Computed values

Formula	Symmetry	Method	ΔH_f [eV per atom]
hexagonal Cl6Eu4O	P63mc	r²SCAN+rVV10	-2.92
monoclinic ordered Y2Se2.5S0.5	C2/m	r²SCAN+rVV10	-2.14
cubic Cl6Fr2KTl	Fm-3m	r²SCAN+rVV10	-1.82
RbBiSeS	R3m	r²SCAN+rVV10	-0.92
monoclinic Ag5F6Tl	C2/m	r2SCAN	-1.27
orthorhombic Ag2La3Mg9	Immm	r2SCAN	-0.10
orthorhombic Ge4Rh5Sr2	Fmmm	r2SCAN	-0.76
Tl2UGeTe4	P2/m	r²SCAN+rVV10	-0.52
cubic Cs2HgTe	Fm-3m	r²SCAN+rVV10	-0.94
tetragonal F6K2Re	P42/mnm	r2SCAN	-2.74
monoclinic Ca3P14	P21/c	r2SCAN	-0.50
Mg5O(OH)8	P-3m1	r²SCAN+rVV10	-2.00